Task: estimate the r²SCAN result for TlSiO3 [P-31m].
Answer: formation enthalpy -1.57 eV per atom

Task: estimate the HSE06 result for VIrAl2 [P4/mmm].
Answer: formation enthalpy -0.59 eV per atom

Q: What does SCAN give for AlScZr2 [Pmm2] (remark: doubtful: it includes the strain energy of another functional's geometry)?
A: The formation enthalpy is -0.21 eV per atom.

Task: estimate the PBEsol result for the Al-Sc-Ga compound AlScGa [P6_3/mmc].
Answer: formation enthalpy -0.40 eV per atom

Q: What does r²SCAN give for A15 V3Au?
A: The formation enthalpy is -0.07 eV per atom.

Task: estimate the HSE06 result for Nb2GaC [R-3m].
Answer: formation enthalpy -0.59 eV per atom

Task: estimate the mBEEF result for the Y-Nb-Al compound YNb2Al4 [I4/mmm].
Answer: formation enthalpy -0.47 eV per atom

Task: estimate the PBEsol result for B3 N1 P2 [P3m1].
Answer: formation enthalpy -0.35 eV per atom

Task: estimate the r2SCAN+D3(BJ)-ATM result for francium indium selenide (FrInSe2) [R-3m].
Answer: formation enthalpy -0.99 eV per atom

Task: estimate the optPBE-vdW result for Ge1 Pd1 Si1 Ta1 [Pmn2_1].
Answer: formation enthalpy -0.17 eV per atom

Task: estimate the SOGGA11 result for Y2IrNi3 [R-3m].
Answer: formation enthalpy -0.58 eV per atom

Task: estimate the optB86b-vdW result for Al1 Si1 Te3 [P-31m].
Answer: formation enthalpy -0.26 eV per atom

Q: What does LDA give for lead tin selenide (Pb3SnSe4) [Cmmm] (remark: doubtful: it includes the strain energy of another functional's geometry)?
A: The formation enthalpy is -0.48 eV per atom.

Q: What does OFR2 give for SrRuSi3 [I4mm]?
A: The formation enthalpy is -0.44 eV per atom.

Task: estimate the OFR2 result for sodium indium gallium chloride (NaIn2GaCl4) [P2/m].
Answer: formation enthalpy -1.04 eV per atom

Task: estimate the BLYP result for Ba2 Ge1 Si3 Sr2 Zn4 [I4mm] (remark: doubtful: it includes the strain energy of another functional's geometry).
Answer: formation enthalpy -0.36 eV per atom

Task: estimate the vdW-DF3-opt2 result for rubidium potassium calcium phosphide (RbKCa2P2) [P4mm] (remark: doubtful: it includes the strain energy of another functional's geometry).
Answer: formation enthalpy -0.85 eV per atom

Task: estimate the RPA@r2SCAN result for WPtNi2 [I-4m2].
Answer: formation enthalpy -0.18 eV per atom

Q: What does r²SCAN give for sodium zinc gallium oxide (NaZn2GaO4) [I-42m]?
A: The formation enthalpy is -1.81 eV per atom.

Task: estimate the r²SCAN result for Hg7 S3 Se1 Te3 [R3m].
Answer: formation enthalpy -0.18 eV per atom

Task: estimate the PBEsol result for gold arsenide (Au2As) [Fm-3m].
Answer: formation enthalpy 0.17 eV per atom

Task: estimate the r2SCAN+rVV10 result for Hf2 S1 Se2 Te1 [P3m1].
Answer: formation enthalpy -1.47 eV per atom

Task: estimate the PBEsol result for C2 Ge3 Sn3 [Cm].
Answer: formation enthalpy 0.57 eV per atom

Task: estimate the r2SCAN+D3(BJ) result for niobium selenide (Nb2Se) [P4/nmm].
Answer: formation enthalpy -0.63 eV per atom